Relaxed structures from a DFT study of a kink in the step along [1-10] on the (110) surface of Cu (Fm-3m); unreconstructed, from the vicinal (10 11 -2) surface with kinks 10.1 Å apart and terraces 9.4 Å wide

They can include metastable forms, forms that only their symmetry keeps from distorting, and reference structures, such as a clean host or a free molecule. Many lattices were held, and may come from another functional.

A slab (104 Cu atoms), relaxed in PBEsol:
104
Lattice="10.7085 0 0 1.7848 8.9238 0 0 0 24.3" pbc="T T F"
Cu 2.922 1.73 6.179
Cu 0.578 2.548 6.272
Cu 8.929 3.38 6.384
Cu 6.558 4.215 6.495
Cu 4.179 5.036 6.595
Cu 1.797 5.889 6.703
Cu 10.121 6.721 6.82
Cu 7.735 7.549 6.935
Cu 5.35 8.399 7.014
Cu 1.18 0.28 7.098
Cu 9.511 1.118 7.216
Cu 7.141 1.956 7.329
Cu 4.768 2.786 7.427
Cu 2.384 3.654 7.556
Cu 10.717 4.485 7.668
Cu 8.337 5.316 7.783
Cu 5.951 6.151 7.89
Cu 3.578 6.976 8.001
Cu 11.907 7.813 8.116
Cu 9.523 8.646 8.233
Cu 5.362 0.554 8.343
Cu 2.988 1.371 8.544
Cu 0.595 2.201 8.673
Cu 8.926 3.034 8.785
Cu 6.545 3.867 8.898
Cu 4.171 4.703 9.018
Cu 1.792 5.54 9.132
Cu 10.121 6.377 9.248
Cu 7.737 7.208 9.361
Cu 5.356 8.026 9.479
Cu 2.971 8.85 9.594
Cu 9.512 0.757 9.708
Cu 7.131 1.592 9.822
Cu 4.76 2.434 9.949
Cu 2.381 3.275 10.071
Cu 10.711 4.11 10.186
Cu 8.333 4.942 10.303
Cu 5.956 5.773 10.423
Cu 3.574 6.605 10.541
Cu 11.9 7.438 10.656
Cu 9.517 8.272 10.778
Cu 5.348 0.181 10.893
Cu 2.967 1.01 11.021
Cu 0.588 1.84 11.144
Cu 8.918 2.671 11.258
Cu 6.542 3.506 11.378
Cu 4.168 4.342 11.506
Cu 1.789 5.177 11.624
Cu 10.117 6.012 11.738
Cu 7.738 6.846 11.853
Cu 5.357 7.677 11.974
Cu 2.974 8.508 12.092
Cu 9.519 0.416 12.208
Cu 7.136 1.246 12.326
Cu 4.756 2.077 12.447
Cu 2.376 2.912 12.562
Cu 10.705 3.746 12.676
Cu 8.326 4.581 12.794
Cu 5.951 5.418 12.922
Cu 3.576 6.253 13.042
Cu 11.905 7.084 13.156
Cu 9.526 7.914 13.279
Cu 7.145 8.742 13.407
Cu 2.977 0.652 13.522
Cu 0.593 1.486 13.644
Cu 8.92 2.319 13.759
Cu 6.538 3.151 13.877
Cu 4.16 3.981 13.997
Cu 1.783 4.814 14.114
Cu 10.112 5.649 14.229
Cu 7.733 6.49 14.351
Cu 5.363 7.332 14.478
Cu 2.981 8.167 14.592
Cu 9.522 0.073 14.706
Cu 7.138 0.898 14.821
Cu 4.757 1.716 14.939
Cu 2.373 2.547 15.052
Cu 10.701 3.384 15.168
Cu 8.322 4.221 15.282
Cu 5.948 5.057 15.402
Cu 3.568 5.889 15.515
Cu 11.898 6.723 15.627
Cu 9.505 7.553 15.756
Cu 7.131 8.369 15.957
Cu 2.971 0.278 16.067
Cu 0.586 1.111 16.184
Cu 8.915 1.948 16.299
Cu 6.542 2.772 16.41
Cu 4.156 3.608 16.517
Cu 1.777 4.438 16.632
Cu 10.109 5.27 16.744
Cu 7.725 6.138 16.873
Cu 5.353 6.968 16.971
Cu 2.982 7.806 17.084
Cu 11.313 8.643 17.202
Cu 7.143 0.525 17.286
Cu 4.759 1.375 17.365
Cu 2.372 2.202 17.48
Cu 10.696 3.035 17.597
Cu 8.314 3.888 17.705
Cu 5.935 4.709 17.805
Cu 3.564 5.544 17.916
Cu 11.915 6.376 18.028
Cu 9.571 7.193 18.121

A slab (79 Cu atoms), relaxed in PBEsol:
79
Lattice="10.7085 0 0 1.7848 8.9238 0 0 0 21.3" pbc="T T F"
Cu 3.515 3.219 6.176
Cu 1.172 4.034 6.257
Cu 9.522 4.863 6.373
Cu 7.152 5.699 6.488
Cu 4.772 6.519 6.592
Cu 2.39 7.376 6.702
Cu 10.713 8.21 6.819
Cu 6.544 0.115 6.935
Cu 4.164 0.966 7.015
Cu 1.776 1.768 7.092
Cu 10.109 2.604 7.208
Cu 7.737 3.442 7.325
Cu 5.364 4.271 7.421
Cu 2.975 5.141 7.543
Cu 11.308 5.97 7.651
Cu 8.93 6.802 7.771
Cu 6.544 7.638 7.883
Cu 4.172 8.464 7.995
Cu 10.716 0.377 8.114
Cu 8.333 1.21 8.234
Cu 5.958 2.041 8.345
Cu 3.584 2.856 8.541
Cu 1.19 3.689 8.66
Cu 9.521 4.523 8.771
Cu 7.14 5.358 8.886
Cu 4.765 6.193 9.007
Cu 2.384 7.028 9.121
Cu 10.714 7.863 9.236
Cu 8.33 8.693 9.353
Cu 4.166 0.586 9.471
Cu 1.782 1.415 9.582
Cu 10.109 2.247 9.697
Cu 7.728 3.083 9.812
Cu 5.357 3.926 9.939
Cu 2.977 4.766 10.06
Cu 11.308 5.6 10.171
Cu 8.931 6.43 10.29
Cu 6.552 7.256 10.419
Cu 4.168 8.091 10.531
Cu 0 0 10.65
Cu 8.325 0.833 10.769
Cu 5.941 1.667 10.881
Cu 3.562 2.494 11.01
Cu 1.185 3.324 11.129
Cu 9.516 4.158 11.24
Cu 7.136 4.997 11.361
Cu 4.765 5.841 11.488
Cu 2.384 6.677 11.603
Cu 10.712 7.509 11.718
Cu 8.327 8.338 11.829
Cu 4.164 0.231 11.947
Cu 1.779 1.061 12.064
Cu 10.109 1.895 12.179
Cu 7.728 2.731 12.293
Cu 5.353 3.566 12.414
Cu 2.972 4.401 12.529
Cu 11.303 5.235 12.64
Cu 8.909 6.067 12.759
Cu 6.535 6.883 12.955
Cu 4.161 7.714 13.066
Cu 1.777 8.547 13.186
Cu 8.322 0.46 13.305
Cu 5.949 1.286 13.417
Cu 3.564 2.122 13.529
Cu 1.185 2.954 13.649
Cu 9.518 3.783 13.757
Cu 7.129 4.653 13.879
Cu 4.756 5.482 13.975
Cu 2.385 6.32 14.092
Cu 10.717 7.155 14.208
Cu 8.329 7.958 14.285
Cu 5.949 8.809 14.365
Cu 1.78 0.714 14.481
Cu 10.103 1.548 14.598
Cu 7.721 2.405 14.708
Cu 5.341 3.225 14.812
Cu 2.971 4.061 14.927
Cu 11.322 4.89 15.043
Cu 8.978 5.705 15.124
